| Compound | Symmetry | Method | Result |
|---|---|---|---|
| monoclinic cesium lanthanum praseodymium selenide (Cs$_2$LaPrSe$_4$) | P2/m | r2SCAN+rVV10 | b-axis hole effective mass 0.71 m_e; hole effective mass along the a axis 0.72 m_e; hole effective mass perpendicular to the ab plane 3.4 m_e |
| monoclinic LaC$_2$AtO$_6$ | C2/c | r²SCAN | b-axis hole effective mass 3.3 m_e; hole effective mass m$_h$* at 2° from [100] 3.3 m_e; valence-band hole effective mass at an angle of 2° to the reciprocal axis c* 17 m_e |
| tetragonal rubidium potassium zinc chloride (Rb$_2$KZnCl$_5$) | I4/mcm | r2SCAN+rVV10 | ab-plane hole mass 5.2 m_e; hole mass parallel to the c-axis 22 m_e |
| tetragonal strontium manganese hafnium oxide (Sr$_2$MnHfO$_6$) | I4/m | r2SCAN+U | ab-plane hole mass 2.8 m_e; hole mass parallel to the c-axis 1.2 m_e |
| Li3CuS2 | Ibam | r²SCAN | hole mass parallel to the c-axis 0.55 m_e; b-axis hole effective mass 1.8 m_e; hole effective mass along the a axis 1.9 m_e |
| MgAlVS4 | Imma | r²SCAN | hole effective mass along the a axis 2.4 m_e; hole mass parallel to the c-axis 6.0 m_e; b-axis hole effective mass 8.6 m_e |
| monoclinic LuCrO$_4$Cl | C2/m | r²SCAN | hole mass parallel to the c-axis 0.48 m_e |
| NaPb2IO6 | P21/c | r²SCAN | b-axis hole effective mass 1.2 m_e; valence-band hole effective mass at an angle of 2° to the reciprocal axis c* 2.6 m_e; hole effective mass m$_h$* at 2° from [100] 6.3 m_e |
| Li2HgZnCl6 | R3 | r²SCAN | ab-plane hole mass 5.0 m_e; hole mass parallel to the c-axis 4.5 m_e |
| monoclinic thallium scandium sulfide (Tl$_3$ScS$_3$) | P2$_1$/m | r2SCAN+rVV10 | hole effective mass along the a axis 0.22 m_e; b-axis hole effective mass 0.42 m_e |
| monoclinic Mg$_2$MnSbO$_6$ | P2$_1$/m | r2SCAN+U | hole mass parallel to the c-axis 2.7 m_e; b-axis hole effective mass 3.2 m_e |
| orthorhombic NaCaBr$_2$Cl | Cmcm | r2SCAN+rVV10 | hole mass parallel to the c-axis 1.2 m_e; b-axis hole effective mass 2.8 m_e; hole effective mass along the a axis 3.8 m_e |
| tetragonal manganese gallium niobium oxide (MnGaNbO$_6$) | P4$_2$nm | r2SCAN+U | ab-plane hole mass 1.6 m_e; hole mass parallel to the c-axis 2.0 m_e |
| trigonal copper chromium sulfide (CuCrS$_2$) | P3m1 | r²SCAN | ab-plane hole mass 1.8 m_e; hole mass parallel to the c-axis 1.2 m_e |
| tetragonal C$_{29}$H$_{28}$O$_4$ | I-4 | r2SCAN+rVV10 | hole mass parallel to the c-axis 5.0 m_e |
| CaAgAs | P4/nmm | r²SCAN | ab-plane hole mass 0.19 m_e; hole mass parallel to the c-axis 0.76 m_e |